Simulation summary

| Compound | System | Functional | Remark | Lowest segregation energy, referenced to a substitutional site in bulk NiSi2 (negative values favour segregation) [eV] |
|---|---|---|---|---|
| S substituting for Si at the Σ11 (113)[1-10] symmetric tilt grain boundary in fluorite NiSi2 | one solute atom per 0.72 nm² | DFT-PBEsol | not checked against measurements | -1.40 |